Simulation summary

With r2SCAN+rVV10 with HSE06 band edges, we obtain for Pbcn FeAl3Si2(001) on P4/nmm LaCuOS(001), fit 2 (remark: this method failed a lab check: a barrier's change between two metals on one substrate) a Schottky barrier to the conduction band of 1.46 eV and a Schottky barrier to the valence band of 1.40 eV.
With r2SCAN+rVV10 with HSE06 band edges, we obtain for Si(110) with a trigonal GeO2(10-10) overlayer a hole barrier from GeO2 into Si of -3.70 eV and an electron barrier from Si into GeO2 of 0.616 eV.
With r2SCAN+rVV10, we obtain for Fm-3m Pt(111) on R-3c TeO3(11-20), fit 2 (remark: this method failed a lab check: work of separation) a W_sep of 2.09 J/m2.
With r2SCAN+rVV10, we obtain for Fm-3m Ca(111) on Pm-3m TbHg(111) a W_sep of 1.61 J/m2, a minimum interfacial distance of 2.94 Å and a work function difference (Ca minus TbHg) of -0.770 eV.
Calculations on a (201)-oriented orthorhombic HoCoNi2Be2 surface (Cmmm) with DFT (r2SCAN) yield a surface energy γ of 2.11 J/m2.
With r2SCAN+rVV10 with HSE06 band edges, we obtain for monolayer WSSe (S side down) on an Au(111) electrode (remark: this method failed a lab check: a barrier's change between two contacts, against spectra) a Schottky barrier to the conduction band of 0.602 eV and a Schottky barrier to the valence band of 1.33 eV.
With r2SCAN+rVV10, we obtain for an Ir(001) coating on La2SiO5(100) (X1 oxyorthosilicate structure) (remark: this method failed a lab check: a work of adhesion's change between two substrates) a W_sep of 1.50 J/m2, a work of adhesion (capped at twice the metal surface energy) of 1.50 J/m2 and a contact angle of 125 deg.
Calculations on Al5C3N(0001)/Sr2TiO4(001) with r2SCAN+rVV10 yield a W_sep of 1.20 J/m2, a minimum interfacial distance of 1.85 Å and an interface dipole of 2.99 eV.